First-principles data

r²SCANh, of the electrons alone, at long wavelengths predicts that NaReO₄ (Cmcm) has a refractive index anisotropy (Δn) of 0.009 and a refr. index of 1.562. HSE06, on the structure from r²SCAN+rVV10, of the electrons alone, at long wavelengths gives CsHgF4 (C2/c) a refractive index anisotropy (Δn) of 0.147 and a refr. index of 1.708. r²SCAN, of the electrons alone, at long wavelengths gives Ti₆O₉(BO₃)N (P6̄) a refractive index anisotropy (Δn) of 0.236 and a refr. index of 2.444. r²SCAN, of the electrons alone, at long wavelengths gives MgGa₂HfN₄ (R3̄m) a refractive index anisotropy (Δn) of 0.118 and a refr. index of 2.523. r²SCAN, of the electrons alone, at long wavelengths predicts that scheelite-type DyVO₄ has a refractive index anisotropy (Δn) of 0.098 and a refr. index of 2.153. As measured, AlN (P63mc) has a refractive index of 2.15 (infrared). r²SCANh, of the electrons alone, at long wavelengths gives AlN (Fm-3m) a refractive index anisotropy (Δn) of 0.000 and a refr. index of 2.155. HSE06, of the electrons alone, at long wavelengths gives BaZn(O₂)₂ (F222) a refractive index anisotropy (Δn) of 0.105 and a refr. index of 1.803. r²SCAN, of the electrons alone, at long wavelengths predicts that LiVO₃ (R3c) has a refractive index anisotropy (Δn) of 0.287 and a refr. index of 2.337.